DFT results

| formula | space group | case | functional | remark | result |
|---|---|---|---|---|---|
| SrWN<sub>3</sub> | C2/m, #12 | - | r2SCAN meta-GGA | - | rms displacement at 298 K (Sr, a) 0.093 Å; rms displacement at 298 K (Sr, b) 0.074 Å; rms displacement at 298 K (Sr, c) 0.083 Å; rms displacement at 298 K (W, a) 0.066 Å; rms displacement at 298 K (W, b) 0.059 Å; rms displacement at 298 K (W, c) 0.062 Å |
| Sc3Hf5N8 | R-3m | - | r2SCAN meta-GGA | - | states at Fermi level with spin-orbit coupling 0.23 per eV per atom; cohesive energy with spin-orbit coupling 7.09 eV/atom |
| SrGa<sub>4</sub>O<sub>7</sub> | Pmn2<sub>1</sub>, #31 | - | r2SCAN meta-GGA | - | strongest infrared line 714 cm-1; strongest infrared line's intensity 829 km/mol; total infrared intensity 6321 km/mol; highest polar longitudinal frequency 792 cm-1 |
| KGaH2 | Cmcm | - | r²SCAN + spin-orbit coupling | - | undoped conductivity over relaxation time (900 K) 0.0025 ×10¹⁸ per Ω m s |
| AgIr(SO<sub>4</sub>)<sub>2</sub> | C2/m, #12 | conduction electrons | HSE06 + spin-orbit coupling | - | Seebeck coefficient at 600 K (doping 1e+18 per cm³) -783 μV/K; Seebeck coefficient at 600 K (doping 1e+19 per cm³) -585 μV/K; Seebeck coefficient at 600 K (doping 1e+20 per cm³) -386 μV/K; Seebeck coefficient at 600 K (doping 1e+21 per cm³) -185 μV/K |
| Ca<sub>2</sub>IrAl<sub>3</sub> | P6<sub>3</sub>/mmc, #194 | - | PBEsol + spin-orbit coupling | - | root mean square Fermi speed 0.36 ×10⁶ m/s; coupling weighted logarithmic mean phonon energy 21 meV; coupling weighted root mean square phonon energy 25 meV; lambda times mean square phonon energy 220 meV²; phonon energy below which half of lambda lies 22 meV; highest phonon energy 49 meV |
| AgInAl<sub>4</sub>Se<sub>8</sub> | C2, #5 | - | r²SCAN and r²SCAN+rVV10 | - | highest polar longitudinal frequency 419 cm-1 |
| SrGaAlS<sub>4</sub> | P4/nbm, #125 | calculated at 300 K | r2SCAN meta-GGA | - | median speed (heat carriers along the worst direction) 1.7 km/s; median lifetime (heat carriers along the worst direction) 9.0 ps |
| BiScO<sub>3</sub> | R3c, #161 | - | r2SCAN meta-GGA | signs depend on the cell's orientation | electrons' part of the Pockels coefficient (r33) 1.08 pm/V; electrons' part of the Pockels coefficient (r13) 0.81 pm/V; electrons' part of the Pockels coefficient (r51) 0.86 pm/V; electrons' part of the Pockels coefficient (r22) -0.02 pm/V |
| TbBi<sub>2</sub>O<sub>4</sub>I | P4/mmm, #123 | calculated at 600 K | r2SCAN meta-GGA | - | median speed (heat carriers along the best direction) 1.7 km/s; median lifetime (heat carriers along the best direction) 4.2 ps |
| AgCuCdSiSe<sub>4</sub> | I-4, #82 | - | r2SCAN meta-GGA | - | electronic permittivity 8.09; ionic permittivity 3.03; refractive index 2.84; birefringence 0.000; reflectance below the gap 0.230; electronic polarisability 32.1 Å³ per formula unit |
| orthorhombic BaTiOF₄ | No. 57 | - | r2SCAN meta-GGA | - | electronic permittivity 3.01; ionic permittivity 12.6; refractive index 1.74; birefringence 0.200; reflectance below the gap 0.072; electronic polarisability 9.39 Å³ per formula unit |